## InLa6Si2 (space group Immm)
r2SCAN meta-GGA results
La 5d contribution to N(EF) in states per eV per La atom: 0.92
La 4f contribution to N(EF) in states per eV per La atom: 0.074
In 5s contribution to N(EF) in states per eV per In atom: 0.022
In 5p contribution to N(EF) in states per eV per In atom: 0.24
Si 3p contribution to N(EF) in states per eV per Si atom: 0.15

## Ga3RhBa (space group Imma)
r2SCAN meta-GGA results
interband ε2 averaged over 800–2500 nm: 26